First-principles data

When orthorhombic HfCSi (space group Fdd2, orthorhombic) (pressurized to 1.5 GPa) is calculated with PBE, the crystallographic density Dx is 8.757 g cm⁻³, the avg. NN distance rNN is 2.019 Å and the C-site bond length averaged over the 14 nearest neighbours is 2.827 Å.
We ran PBEsol on hexagonal LuGaO₃ (space group P6₃/mmc, hexagonal) (+1% equibiaxial strain in (0001), other strain components zero) (remark: without LO-TO splitting) and found that its ω_max(Γ) is 688 cm-1.
When a free-standing 2D crystal of WPt₂Se₆ is calculated with RPBE, the work function Φ is 4.38 eV.
When monoclinic W₂MoReTe₈ (space group Pm, monoclinic) ((001)-plane biaxial strain: +1.6%) is calculated with PBE+D3(BJ), the longest W–X distance (X = first-shell neighbor) is 2.943 Å and the εzz (z normal to the (001) plane) is -2.310 %.